DFT results

GeSe2 in the amorphous state, reaction Ge-Se + HCl → Ge-Cl + H-Se of one molecule with one Ge-Se bond, product of attack on a representative 2.38 Å Ge–Se bond, attacked Ge initially coordinated by 4 Se, leaving Se by 2 Ge at 80° to that bond / r2SCAN+rVV10 (remark: a learned potential made the glass) / q_Bader(attacked Ge) 1.20 e / QTAIM charge of the leaving Se atom -0.15 e / Bader charge on the Cl atom of the molecule -0.54 e / Bader charge on the transferred H atom -0.03 e
monoclinic ZrO2(-111) with a bridging hydroxyl coverage of 4.5 OH/nm², reaction O-H* + TaCl5 → O-TaCl4* + HCl (first ligand exchange), 1.33 nm² slab cell / RPBE//r2SCAN+rVV10 (remark: not checked against measurements; a more strongly bound state lies off this path) / binding energy before reaction (negative if bound) -0.91 eV